DFT results

Calculations on tetragonal ordered HgS0.5Se0.5 (I-42d, tetragonal) with DFT-r2SCAN yield a density ρ of 7.630 g/cm³, an average distance from each atom to its closest neighbor of 2.601 Å, a lattice parameter a of 6.067 Å, a c-axis lattice parameter of 12.11 Å and an avg. NN distance at the Hg site (4 neighbors) of 2.627 Å.